Simulation summary

With PBEsol, we obtain for ZnCd<sub>4</sub>S<sub>3</sub>Se<sub>2</sub> in #71 (remark: doubtful: the cell and its end members may not have kept one structure) a formation energy referenced to the Immm phases of Cd<sub>5</sub>S<sub>3</sub>Se<sub>2</sub> and Zn<sub>5</sub>S<sub>3</sub>Se<sub>2</sub> of 16.17 meV per atom.